When the reaction H2* → 2 H* on Ni/Si-terminated NiSi(111) precovered with 2.6 Si per nm² (1.16 nm² cell) is calculated with optB88-vdW//rev-vdW-DF2 (remark: not checked against measurements), the reaction energy E<sub>rxn</sub>, non-interacting separate adsorbates is -0.63 eV.
We ran B3LYP-D4/C-PCM on the aqueous cleavage of the Si-O bond of Si(OH)-O at a corner of the cube Si8O12, whose other corners bear H (a cluster model of SiO2) by OH⁻ (3 further explicit waters, etchant at 1 mol/L, associative path) (remark: this method missed its lab check) and found that its rise in G at 25 °C evaluated between the same two points as the ωB97M-V barrier is 78.4 kJ mol⁻¹.
When tetragonal (P42/nmc) HfO2 with Sc on 6.25% of the cation sites and W on 3.12% of the cation sites (stress-free, one quasi-random Hf29Sc2WO64 cell) is calculated with r²SCAN+rVV10, the cell volume divided by the number of cation sites is 32.94 Å^3.
When the reaction InMe3 → C3H8In* + H* (by C-H scission, with the H going to the surface's N; InMe3 = trimethylindium) on bare TiN(100) (1.16 nm² cell) is calculated with r²SCAN+rVV10 (remark: this method missed its lab check on barriers), the ΔE‡ (from the adsorbed state) is 1.29 eV and the E<sub>TS</sub> − E(separated reactants) is -0.19 eV.